hexagonal diamond Si (P63/mmc), +4.5% biaxial strain in the (0001) plane, other dimensions held / PBEsol / reciprocal of the direction-averaged inverse hole effective mass 0.229 m_0 / E_strain 54.84 meV/atom / mean in-plane normal stress in the tension-positive convention 8.857 GPa; vs experimental value: unstrained Si (Fd-3m): hole mass = 0.49 m_e (300 K)
Rb₃Ca₂Cl₇ (I4/mmm), +2% biaxial strain parallel to (110), zero out-of-plane strain / PBEsol / reciprocal of the direction-averaged inverse hole effective mass 2.275 m_0 / E_strain 3.124 meV/atom / mean in-plane normal stress in the tension-positive convention 0.881 GPa
PbAl₂ZrO₆ (P4/mmm), at the lattice parameters of BaAl₂ZrO₆ / SCAN (remark: doubtful) / reciprocal of the direction-averaged inverse hole effective mass 1.852 m_0
AlB₂N₃ (Imm2), under +2.25% shear between [010] and [001] / PBE (remark: doubtful) / reciprocal of the direction-averaged inverse hole effective mass 0.762 m_0
gamma-P3N5 (Imm2) / revTPSS (remark: doubtful) / reciprocal of the direction-averaged inverse hole effective mass 1.010 m_0
BiScO₃ (R3c), -1% equibiaxial strain in (0001) / PBE (remark: doubtful) / reciprocal of the direction-averaged inverse hole effective mass 2.241 m_0
YTaO4 (P-4m2) / PBE (remark: doubtful) / reciprocal of the direction-averaged inverse hole effective mass 1.356 m_0
KCNTe (Pbcm) / r2SCAN / reciprocal of the direction-averaged inverse hole effective mass 1.796 m_0
SbNbC₂, two-dimensional crystal, uniaxial strain ε_yy = +1.2%, y in-plane and ⊥ shortest lattice vector / PBE+SOC / reciprocal of the direction-averaged inverse hole effective mass 0.677 m_0
BiAl₃O₆ (Cm) / PBE (remark: doubtful) / reciprocal of the direction-averaged inverse hole effective mass 3.304 m_0
lonsdaleite (C), -2% equibiaxial strain in (0001) / PBEsol / reciprocal of the direction-averaged inverse hole effective mass 0.451 m_0 / mean in-plane normal stress in the tension-positive convention -29.27 GPa; vs experimental value: C (diamond, Fd-3m): hole mass = 1.1 m_e (single crystal, 1e+16 carriers per cm³, 300 K, type IIb, p-type, optical)
BiNbO4 (Cmmm) / PBEsol / reciprocal of the direction-averaged inverse hole effective mass 0.356 m_0
Cd₃Be₃S₅Se (P3m1) / r2SCAN / reciprocal of the direction-averaged inverse hole effective mass 0.641 m_0
ordered Ge₀.₁₂₅Si₀.₈₇₅C (P3m1) / GFN1-xTB (tight binding) / reciprocal of the direction-averaged inverse hole effective mass 0.956 m_0
AuPSn₂O₆ (Pmm2) / PBE (remark: doubtful: the gap is so narrow that the bands may be inverted) / reciprocal of the direction-averaged inverse hole effective mass 1.663 m_0
Li3PO4 (I4/mmm) / PBE / reciprocal of the direction-averaged inverse hole effective mass 1.624 m_0
Mg6SSe5 (R3) / BLYP / reciprocal of the direction-averaged inverse hole effective mass 0.652 m_0
ordered Cd₀.₅Zn₀.₅Te (P3m1) / TPSS / reciprocal of the direction-averaged inverse hole effective mass 0.237 m_0
InGa2AlO6 (R3), +3.38% shear strain between [0001] and [11-20] / PBEsol (remark: doubtful) / reciprocal of the direction-averaged inverse hole effective mass 2.156 m_0
ordered BaZr₀.₅Ti₀.₅O₃ (P4/mmm), +2% equibiaxial strain in (100) / LDA (remark: doubtful) / reciprocal of the direction-averaged inverse hole effective mass 1.245 m_0
Cd7HgSe8 (P3m1) / r2SCAN / reciprocal of the direction-averaged inverse hole effective mass 0.257 m_0
SrLa2TiO6 (R32) / AM05 (remark: doubtful) / reciprocal of the direction-averaged inverse hole effective mass 4.063 m_0
ordered CeCd₀.₅Hg₀.₅O₃ (R32), +2.4% equibiaxial strain in (112̄0) / PBEsol (remark: doubtful) / reciprocal of the direction-averaged inverse hole effective mass 2.713 m_0
GeSi₅C₆ (P3m1) / PBE / reciprocal of the direction-averaged inverse hole effective mass 0.604 m_0
ordered Ge₀.₅Si₀.₅O₂ (P6₃), external pressure of 12 GPa / PBE / reciprocal of the direction-averaged inverse hole effective mass 1.924 m_0
ordered Hf₁.₅Zr₁.₅N₂O₃ (Cm), under +2.25% shear between [001] and [100] / PBEsol (remark: doubtful) / reciprocal of the direction-averaged inverse hole effective mass 1.359 m_0
ilmenite MgTiO₃ / PBE (remark: doubtful) / reciprocal of the direction-averaged inverse hole effective mass 2.415 m_0
HfSiO₄ (F4̄3m), +2% biaxial strain parallel to (111), zero out-of-plane strain / PBE (remark: doubtful) / reciprocal of the direction-averaged inverse hole effective mass 2.012 m_0
HfTiO4 (Pmn21), -1.5% uniaxial strain along [010] / PBEsol (remark: doubtful) / reciprocal of the direction-averaged inverse hole effective mass 4.015 m_0
InCu7O4 (P2/m) / PBE (remark: doubtful: the gap is so narrow that the bands may be inverted) / reciprocal of the direction-averaged inverse hole effective mass 0.966 m_0
YIn₂GaO₆ (R3) / r2SCAN / reciprocal of the direction-averaged inverse hole effective mass 1.871 m_0
ordered Si₀.₂₅Ge₀.₇₅O₂ (C2), -1% uniaxial deformation along [010] / r2SCAN / reciprocal of the direction-averaged inverse hole effective mass 2.677 m_0 / E_strain 0.283 meV/atom / tension-positive uniaxial stress -0.380 GPa